Formula & System & Method & Remark & Cell parameter a [Å] & b [Å] & Unit-cell parameter c [Å] \\
\hline
ZrO$_{2}$ in space group Pca2₁ (No. 29) & (011) film, 0% epitaxial strain & r2SCAN+rVV10 & not checked against measurements & 5.271 & 5.061 & 5.083 \\